ε-TaN(101̄1) surface reaction Ta(CH₃O)₅(ad) + H(ad) → Ta(CH₃O)₄(ad) + CH₃OH(ad) (N termination) | rev-vdW-DF2 (remark: the saddle is only one stage's, and another may be higher; DFT didn't follow the whole path) | Ta–O distance in the transition state, breaking bond: 3.13 angstrom | length of the forming O-H bond in the transition state: 0.99 angstrom | magnitude of the imaginary frequency at the transition state in the rigid-slab approximation: 64 1/cm | net Bader charge of the adsorbate at the transition state: -0.18 e | ZPE correction to E_a,fwd: 0.07 eV